Computed values

Task: estimate the Boltzmann equation in r²SCAN+rVV10 result for tetragonal AgIn3P2Te2 in P-4m2, #115.
Answer: ratio of coherence conductivity κc to total lattice thermal conductivity κL at 300 K (BTE with the r2SCAN functional) 3.86 %, r2SCAN Boltzmann-transport lattice thermal conductivity anisotropy (highest/lowest direction) at 300 K 2.43, lowest directional κL at 300 K (r2SCAN, phonon BTE) 1.04 W/m·K, average phonon broadening relative to mode frequency at 300 K from the BTE with the r2SCAN functional 3.84 % and average lattice thermal conductivity at 300 K (r2SCAN+rVV10) 2.03 W/m·K

Q: What does DFT (r2SCAN) give for the rhombohedral Y2Co17(10-11) surface?
A: The work function Φ is 3.8 eV.

Task: estimate the DFT (r2SCAN) result for monoclinic Ti2V3C4 in C2/m, #12.
Answer: atomic volume 10 Å^3/atom

Task: estimate the DFT (r2SCAN) result for SrMg3SnN4 in Cm.
Answer: atomic volume 14 Å^3/atom

Q: What does DFT (r2SCAN) give for the (130) surface of Ba5Nb2O10 in Cmc21?
A: The γ_surf is 0.7 J/m^2.

Q: What does DFT (r2SCAN) give for trigonal Ba2MgSn6 in P-3m1, #164?
A: The heat of formation is -0.5 eV per atom.

Q: What does AMSET, without screening, in r²SCAN with spin-orbit coupling give for tetragonal Al2SiTe in I-42d, #122 (temperature: 600, carriers: electrons, doping: 19)?
A: The AMSET electron drift mobility at T = 600 K is 72 cm² V⁻¹ s⁻¹, the S (AMSET, ne = 10¹⁹ cm⁻³, T = 600 K) is -386 μV/K and the maximum n-type power factor at 600 K (AMSET) is 28.6 μW/(cm K²).

Q: What does DFT (r2SCAN) give for tetragonal Zn2SiTe4 in I-42m, #121?
A: The κ_lat along the a axis at 300 K from the phonon Boltzmann equation in r2SCAN is 4.71 W/m·K, the κph(300 K) parallel to b from the Peierls–Boltzmann equation at the r²SCAN level is 4.71 W/m·K, the lattice contribution to the c-axis thermal conductivity at 300 K from Boltzmann transport theory at the r2SCAN level is 6.95 W/m·K, the mean free path above which phonons carry half of the heat at 300 K (Boltzmann transport, r²SCAN) is 113.3 nm, the average lattice thermal conductivity κL at 300 K without isotope scattering (Boltzmann transport equation, r2SCAN) is 5.58 W/m·K and the τ_4ph⁻¹/τ_tot⁻¹ for heat-carrying modes (r2SCAN-BTE, T = 300 K) is 9.4 %.

Task: estimate the hybrid DFT (HSE06) result for rhombohedral Al2(CN2)3 in R-3c, #167.
Answer: calculated direct band gap 4.25 eV, density ρ 2.46 g/cm³ and energy above the lowest-energy combination of other phases 134 meV per atom

Task: estimate the hybrid DFT (HSE06) result for rhombohedral Ba2NdSbO6 in R-3, #148 (remark: 4f levels left out).
Answer: calculated direct band gap 5.81 eV and calculated band gap in the presence of spin-orbit coupling 5.73 eV

Q: What does a calculation of effective masses (r²SCAN on HSE06's structure, without spin-orbit coupling) give for monoclinic AlNbO4?
A: The vertical energy gap from the conduction band edge to the next band up is 0.51 eV, the smallest energy separation to the next band among states near the valence band maximum is 0.07 eV, the hole effective mass in the lightest direction is 3.15 m0, the mh* along the heaviest direction is 7.26 m0, the abs(Ev↑ − Ev↓) is 0.00 eV and the energy separation between the highest and second-highest valence bands at the VBM k-point is 0.32 eV.

Task: estimate the G0W0 from r²SCAN (with r²SCAN's spin-orbit coupling added) result for chalcopyrite CdSnP2 in I-42d.
Answer: calculated minimum direct band gap (G0W0+SOC) 1.10 eV and calculated energy difference between the lowest direct and fundamental quasiparticle gaps (G₀W₀ including spin–orbit coupling) 0.00 eV